- Ca2AuN (calcium gold nitride) [Fm-3m], P = 10 GPa: r²SCAN mean electron mass 0.15 m_e
- ordered Mo0.75W0.25S2 [Imm2], (010) in-plane biaxial strain of +1.5%, no out-of-plane cell relaxation: GFN1-xTB (tight binding) (remark: doubtful: it relaxed to a cell whose proportions differ from the given one's by over 8%) mean electron mass 0.79 m_e